DFT results

Task: estimate the PBE+D3(BJ) result for ScNbPS2 in R3m (-1% biaxial strain in the (0001) plane).
Answer: lattice constant a 3.468 Å, lattice constant c 26.37 Å, density 4.224 g/cm³, mean distance to the nearest neighbour 2.477 Å, shortest distance from P to its first shell of neighbours 2.516 Å and longest distance from P to its first shell of neighbours 2.646 Å